DFT results

compound; space group; method; remark; formation energy [eV/atom]
scheelite-type LuVO4; -; DFT-r2SCAN; doubtful: it includes the strain energy of another functional's geometry; -3.24
KCrAs2O7; C2; DFT-PBEsol; -; -1.53
ZrTa; P-3m1; DFT-PBE; doubtful: it includes the strain energy of another functional's geometry; 0.28
GeSi9; R3m; DFT (LDA); doubtful: it includes the strain energy of another functional's geometry; 0.01